DFT results

compound; symmetry; system; theory; remark; result
In-Ga-Zn oxide (amorphous, 1:4:1 metal atomic ratio); -; O atom (bonded to 3 Ga at 1.85 to 2.06 Å), defect-free, melt-quenched sample 7; r2SCAN with semicore states; "such values missed their lab check; a learned potential made the glass"; ¹⁷O quadrupolar coupling constant C_Q 5.11 MHz
α-cristobalite SiO2(101) surface with 4.9 single silanol groups per nm²; -; loss peak (mostly the O-H stretch of OH bonded to Ge) in the infrared difference spectrum (after less before, reacting groups only, field normal to the surface, 20 cm-1 line width) of the step Ge-O-H* + HfCl4 → Ge-O-HfCl3* + HCl (earlier: GeCl4 binds at O-H and loses Cl as HCl, then H2O replaces the grafted group's Cl with OH, releasing HCl (three times)), slab model with a cell area of 1.6 nm²; r2SCAN+rVV10; "such values missed their lab check in r2SCAN+rVV10; the product may have lower forms"; harmonic vibrational frequency 3801 cm^-1
first transition state in the aqueous cleavage of the Sn-O bond of Sn(OH)3-OZn(OH)(H2O)2 (a cluster model of an oxide of In, Ga, Zn or Sn, such as IGZO or ITO) by H2O2 (keeping its O-O bond); -; "3 further explicit waters, etchant at 1 mol/L, a path on which the metal first binds the new group; at this point: Sn-O forms"; B3LYP-D4/C-PCM; -; "d(Sn–O) for the bond to the leaving group 2.088 Å; magnitude of the imaginary vibrational frequency 73 cm^-1; length of the partially formed Sn-O bond 3.203 Å; angle between the forming bond and the leaving-group bond 73 degrees"
one Xe atom on free-standing graphene with a C6-ring vacancy; -; -; RPBE-D3(0) on r2SCAN+rVV10 geometries; "r2SCAN+rVV10 missed its lab check on the few such cases measured; partly strain, at r2SCAN+rVV10's lattice constant"; "relative energy of the membrane-crossing TS (free gas + sheet = 0) 0.48 eV; diffusion barrier through the sheet, starting from the physisorption site 0.64 eV"
La_Hf at the (110) twin boundary in monoclinic HfO2; -; charge number -1, interfacial solute concentration of one atom per 1.15 nm^2; r2SCAN meta-GGA; "not checked against measurements; no finite-size charge correction"; lowest segregation energy, referenced to a substitutional site in bulk HfO2 (negative values favour segregation) -0.86 eV
amorphous InGaZnO4 (cooled at 270 K/ps); -; "O atom (bonded to 2 In and 2 Zn; to 2 In and 1 Zn without the defect; 2.73 Å from the defect) at an O vacancy with one H 3.0 Å away (charge -1; as H on metal; the missing O was bonded to 1 In, 1 Ga and 1 Zn; the metals nearest to the vacant site are Zn at 1.6 Å, In at 2.0 Å, Ga at 2.5 Å, Zn at 3.1 Å and Zn at 3.5 Å)"; LAK on r2SCAN geometries; "such values missed their lab check; a learned potential made the glass; it may ionize in a larger cell; metals trap two of the electrons, and in HSE06 such forms are almost never as stable as charge +1; includes a lasting rearrangement of the glass"; ¹⁷O quadrupolar coupling constant C_Q 1.09 MHz
ZnTe (F-43m) with Cu on 3.12% of the Zn sites (5.6×10²⁰ cm⁻³); -; periodic array of neutral dopants, at the undoped r2SCAN+rVV10 lattice, no spin-orbit coupling; TASK on r2SCAN geometries; not checked against measurements; M_rms·V_cell for dopant scattering of holes (q = 0.52 Å⁻¹, states 0.21 eV from Ev) 130 eV Å³
N-vacancy–2H complex near the interface of an Al2O3 overlayer on Al0.25Ga0.75N(0001); -; Ga-face Al0.25Ga0.75N(0001)/Al2O3, interface no. 1, 1.5 Å on the Al0.25Ga0.75N side; TASK; "one site in one model; a metastable level in HSE06; its depth differs with its charge; the same calculation in HSE06 missed its lab check"; "thermodynamic charge-state transition energy (+3/+2) from the valence band top of Al0.25Ga0.75N 2.28 eV; thermodynamic charge-state transition energy (+2/+1) from the valence band top of Al0.25Ga0.75N 0.77 eV"
tetragonal titanium(IV) oxide; P42/mnm; rutile-type structure, uniaxial tension along [001], other stresses relaxed; r2SCAN meta-GGA; past the first instability in r2SCAN; volume change at 45% tensile strain 22.0 %
Zr/Ru(0001) (single adatom, B step, triangular microfacet); -; -; r2SCAN+rVV10; the slab's magnetism may be an artefact; E_step − E_terrace (adatom at the lower step edge) -0.675 eV
gas-phase reaction CuCp(NCMe) → CuCp + MeCN; -; NCMe: acetonitrile; a collision-limit estimate on r2SCAN-D4//PBE0-D3(BJ); not checked against measurements; "log10 of an upper bound on the high-pressure rate constant in s⁻¹ at 200 °C -3.6; log10 of an upper bound on the high-pressure rate constant in s⁻¹ at 300 °C 0.0; log10 of an upper bound on the high-pressure rate constant in s⁻¹ at 400 °C 2.6"
freestanding (001)-oriented ZrO2 thin film 6 cation layers thick, cut from the ferroelectric orthorhombic Pca2_1 phase; -; polar along c, each face with 2 NH in place of 2 O per 27 Å² surface cell, polarity labels refer to the as-cut slab; HSE06 on r2SCAN+rVV10 geometries; "not checked against measurements; the film left that phase as it relaxed, and what it became depends on the search; sensitive to the arrangement of H; the k-mesh can miss a band edge"; "χ (P⁺ surface) 1.18 eV; electron affinity χ of the negatively poled surface 1.18 eV"